Mn6Ni5Cu25 (P4/mmm, no. 123) / DFT-r2SCAN / magnetization M: 0.00 μ_B/atom
wolframite-type InVO4 (P2/c, no. 13) / r²SCANh / magnetization M: 0.00 μ_B/atom
La2IrO4 (C2/m, no. 12) / DFT-r2SCAN (remark: the magnetic order is undecided) / magnetization M: 0.00 μ_B/atom
Sc4ZrN2 (Cmc21) / DFT-r2SCAN (remark: the magnetic order is undecided) / magnetization M: 0.13 μ_B/atom
FeAl2B2 (P4/mbm) / DFT-r2SCAN (remark: the magnetic order is undecided) / magnetization M: 0.00 μ_B/atom
Ce2Cl4F (Ama2, no. 40) / r²SCAN+U / magnetization M: 0.00 μ_B/atom
Ti3GaO (Cmcm, no. 63) / DFT-r2SCAN / magnetization M: 0.00 μ_B/atom
Fe3TaO7 (C2/m, no. 12) / r²SCAN+U+rVV10 (remark: the magnetic order is undecided) / magnetization M: 0.45 μ_B/atom
MgTaN2 (R-3m, no. 166) / DFT-r2SCAN / magnetization M: 0.00 μ_B/atom
YTiNbMo2O12 (Cm) / r²SCAN+rVV10 / magnetization M: 0.00 μ_B/atom
Na4SrLa3Ta2V6O24 (R32) / DFT-r2SCAN (remark: the magnetic order is undecided) / magnetization M: 0.17 μ_B/atom
CuCoIn2Se5 (I-42d, no. 122) / r²SCAN+rVV10 / magnetization M: 0.01 μ_B/atom
LiBa2BrO6 (P-3m1, no. 164) / DFT-r2SCAN / magnetization M: 0.00 μ_B/atom
V3Fe5Zn2 (R3m) / DFT-r2SCAN / magnetization M: 0.00 μ_B/atom
CaZn3S4 (P-42_1m, no. 113) / DFT-r2SCAN / magnetization M: 0.00 μ_B/atom
Cr2V2O2(BO4)(PO4) (C2, no. 5) / r²SCANh / magnetization M: 0.00 μ_B/atom
Au2GeMoO6 (C222_1, no. 20) / r²SCAN+rVV10 / magnetization M: 0.00 μ_B/atom
GaV2O4 (I4_1md, no. 109) / r²SCAN+U / magnetization M: 0.00 μ_B/atom
NaSrOsTcO6 (R3, no. 146) / DFT-r2SCAN / magnetization M: 0.00 μ_B/atom
IrZn2Sb (P-1) / r²SCAN+rVV10 / magnetization M: 0.00 μ_B/atom
HfRhAs (Pnma, no. 62) / DFT-r2SCAN / magnetization M: 0.00 μ_B/atom
Au2AgPb (Fm-3m, no. 225) / r²SCAN+rVV10 / magnetization M: 0.00 μ_B/atom
MnSb2Se5 (P3, no. 143) / r²SCAN+rVV10 (remark: the magnetic order is undecided) / magnetization M: 0.37 μ_B/atom
La3SbTe3 (R3c, no. 161) / r²SCAN+rVV10 / magnetization M: 0.00 μ_B/atom
FeGa2Te5 (P2_1/c, no. 14) / r²SCAN+rVV10 / magnetization M: 0.00 μ_B/atom
Ni2Rh2O5 (Pba2) / r²SCAN+U / magnetization M: 0.00 μ_B/atom
MgAlON (Pca21) / DFT-r2SCAN / magnetization M: 0.00 μ_B/atom
Mn3In3F11 (P1, no. 1) / r²SCAN+U (remark: the magnetic order is undecided) / magnetization M: 0.29 μ_B/atom
Bi2Ni2S5 (P2_1/m, no. 11) / r²SCAN+rVV10 / magnetization M: 0.00 μ_B/atom
MgZnBeS3 (Cc, no. 9) / r²SCAN+rVV10 / magnetization M: 0.00 μ_B/atom
Ga2AlB3 (P-1, no. 2) / DFT-r2SCAN / magnetization M: 0.00 μ_B/atom
CrSnF7 (P-1, no. 2) / r²SCAN+U+rVV10 (remark: the magnetic order is undecided) / magnetization M: 0.33 μ_B/atom